First-principles data

B6P (space group R-3m) | r²SCAN | theoretical energy band gap 2.7 eV; vs experiment: band gap 3.3 eV (300 K, indirect)
WSTe (space group R3m), at 0.5 gigapascals | HSE06@PBE | theoretical energy band gap 0.9 eV